*Ni(CO)$_{4}$ → *Ni(CO)$_{3}$ + *CO on the Al-terminated (10$\bar{1}$1) facet of Ni$_{2}$Al$_{3}$ by rev-vdW-DF2 -> d$_{TS}$(Ni-C), breaking bond 2.79 Å, TS imaginary mode frequency with a frozen slab (absolute value) 38 cm-1, net Bader charge of the adsorbate at the transition state -6.00 e, ΔE$_{ZPE}$‡ for the forward reaction -0.03 eV